1. oxygen vacancy near the interface of silicon (001) with SiO2, 0.1 Å into the Si from interface 1, total charge 0, reaction: Si-Si + HF → Si-F + H-Si: r²SCAN+rVV10 (remark: one path at one site in one model; not checked against measurements) initial-state energy relative to the isolated neutral site and gas-phase HF -0.51 eV, energy of the transition state with respect to the neutral site plus free HF 0.90 eV, energy change from the isolated neutral site and gaseous HF to the final state -1.08 eV
2. near-interface V_O, SiO2 on Si-strained Si0.75Ge0.25(001), 2.0 Å into the amorphous SiO2 from interface 1, total charge 0, reaction: Si-Si + HF → Si-F + H-Si: RPBE (remark: one path at one site in one model; may include a change elsewhere in the stack; not checked against measurements) initial-state energy relative to the isolated neutral site and gas-phase HF 0.38 eV, energy of the transition state with respect to the neutral site plus free HF 1.49 eV, energy change from the isolated neutral site and gaseous HF to the final state -0.62 eV